Simulation summary

formula  space group  functional  plasma frequency [eV]  rms Fermi velocity [×10⁵ m/s]  resistivity times mean free path [×10⁻¹⁶ Ω m²]  lowest plasma frequency [eV]  highest plasma frequency [eV]  resistivity times mean free path along best axis [×10⁻¹⁶ Ω m²]
Ca$_2$MgIr$_4$Sn$_3$  P$\bar{4}$m2  r²SCAN  3.58  5.06  20.1  3.32  3.71  18.8